Calculated properties

Q: What does r2SCAN+rVV10 on rescaled r2SCAN geometries give for Ar trapped at a vacancy of Ru in RuAl (Pm-3m) (remark: not checked against measurements; the small cell strains the interstitial, raising its energy)?
A: The base-10 logarithm of the number of vacancies per host atom needed to bind half of the argon atoms at 100 °C is -82.1, the base-10 logarithm of the number of vacancies per host atom needed to bind half of the argon atoms at 400 °C is -45.5 and the base-10 logarithm of the number of vacancies per host atom needed to bind half of the argon atoms at 800 °C is -28.5.

Q: What does PBEsol on rescaled r2SCAN geometries give for Ar trapped at a vacancy of Sc in ScAl3 (Pm-3m) (remark: not checked against measurements; the small cell strains the interstitial, raising its energy)?
A: The base-10 logarithm of the number of vacancies per host atom needed to bind half of the argon atoms at 100 °C is -59.2, the base-10 logarithm of the number of vacancies per host atom needed to bind half of the argon atoms at 400 °C is -32.5 and the base-10 logarithm of the number of vacancies per host atom needed to bind half of the argon atoms at 800 °C is -20.1.

Task: estimate the RPBE on rescaled r2SCAN geometries result for Ar trapped at a vacancy in Rh (Fm-3m) (remark: not checked against measurements; the small cell strains the interstitial, raising its energy).
Answer: base-10 logarithm of the number of vacancies per host atom needed to bind half of the argon atoms at 100 °C -92.3, base-10 logarithm of the number of vacancies per host atom needed to bind half of the argon atoms at 400 °C -51.5 and base-10 logarithm of the number of vacancies per host atom needed to bind half of the argon atoms at 800 °C -32.6

Q: What does r2SCAN give for Ar trapped at a vacancy of Ti in TiN (Fm-3m) (remark: not checked against measurements; the small cell strains the interstitial, raising its energy)?
A: The base-10 logarithm of the number of vacancies per host atom needed to bind half of the argon atoms at 100 °C is -87.8, the base-10 logarithm of the number of vacancies per host atom needed to bind half of the argon atoms at 400 °C is -48.1 and the base-10 logarithm of the number of vacancies per host atom needed to bind half of the argon atoms at 800 °C is -29.7.